With PBE0-D3(BJ)//ωB97X-D3(BJ), we obtain for the H⁻ + GeCl⁺ ion-pair channel of gas-phase GeHCl under electron impact (remark: not checked against measurements) a thermochemical reaction threshold ΔE(0 K) of 9.52 eV. With r2SCAN + T-matrix and Boltzmann transport, we obtain for a W-for-Al substitution in alpha-alumina (charge q = 0, 2S = 3, direction-averaged) (remark: this method missed its lab check; leaves out scattering by the defect's spin or reorientation; may not be converged in the phonon mesh) a defect concentration giving ΔκL/κL,0 = −10% at room temperature of 1.3e+19 cm⁻³ and a defect concentration giving ΔκL/κL,0 = −50% at room temperature of 2.4e+20 cm⁻³. Calculations on an O atom (neighbours Ga at 1.82 Å (which has 4 O), Zn at 1.92 Å (4 O), Zn at 1.95 Å (3 O); 3.47 Å from the defect) at an O vacancy (charge 0; the missing O was bonded to 2 In and 2 Zn; nearest metals Zn at 1.7 Å, In at 2.2 Å, In at 2.6 Å, Zn at 3.0 Å and Ga at 3.1 Å) in amorphous In-Ga-Zn oxide (In:Ga:Zn = 1:1:2) (1 eV broadening, energy scale calibrated to ZnO's measured peak) with LAK with a full core hole on r2SCAN geometries (remark: not checked against measurements; a learned potential made the glass) yield a σ_peak (O K-edge absorption, 1st of 2 peaks) of 0.83 Mb and an O K-edge absorption cross section at the 2nd of 2 peaks of 1.00 Mb. Calculations on B11 TiCu (J ⟂ [010] within the (100) surface plane, single crystal, Fuchs-Sondheimer-type diffuse surfaces with p = 0) with r2SCAN + a Boltzmann size-effect model (remark: not checked against measurements; its bulk resistivity comes from a calculation that missed its lab check) yield a 295 K resistivity of a square nanowire, 5 nm × 5 nm cross-section of 56.7 μΩ·cm, a 295 K resistivity of a square nanowire, 10 nm × 10 nm cross-section of 41.1 μΩ·cm and a 295 K resistivity of a square nanowire, 20 nm × 20 nm cross-section of 33.3 μΩ·cm. Calculations on the elementary step SiH2Cl2* → SiHCl2* + H* on the Si-terminated (011) surface of PtSi (axes b < a < c) with rev-vdW-DF2 (remark: this method missed its lab check) yield an activation barrier relative to the adsorbed reactant of 0.33 eV and an ETS relative to the gas-phase reactant of -0.03 eV. With scalar-relativistic MP2, we obtain for an isolated system of one neutral copper atom and one neutral silver atom (lowest electronic state found, relative to the separated-atom limit) (remark: not checked against measurements) an interatomic potential energy U(r) at r = 1.5 Å of 13.29 eV, an interatomic potential energy U(r) at r = 1.6 Å of 7.475 eV, an interatomic potential energy U(r) at r = 1.8 Å of 1.376 eV, an interatomic potential energy U(r) at r = 2 Å of -1.011 eV and an interatomic potential energy U(r) at r = 2.2 Å of -1.794 eV. Calculations on the reaction O-H* + MoO2Cl2 → O-MoO2Cl* + HCl at a full inhibitor layer of trimethoxy(propyl)silane (bound by Si(nPr)(OMe)3 + H* → SiC5H13O2* + CH4O; 2.8 per nm²), less one molecule per cell, on a-SiO2 with a surface OH coverage of 4.1 per nm² (1.45 nm² supercell, gas pressure 10 Pa) with transition-state theory on HSE06-D3(BJ)//r2SCAN+rVV10 (remark: not checked against measurements; one patch of a glass that a learned potential made; the slab has a lower form; with estimated vibrations) yield a log10 of the net turnover frequency in s⁻¹ at 250 °C, neglecting competing reactions of -0.3, a log10 of the net turnover frequency in s⁻¹ at 400 °C, neglecting competing reactions of -0.4 and a log10 of the net turnover frequency in s⁻¹ at 550 °C, neglecting competing reactions of -0.3. Calculations on the gas-phase dissociative ionization e⁻ + HfEtCl3 → HfEtCl2 + Cl⁺ + 2 e⁻ with ωB97M-V//ωB97X-D3(BJ) (remark: not checked against measurements) yield a thermochemical reaction threshold ΔE(0 K) of 18.44 eV.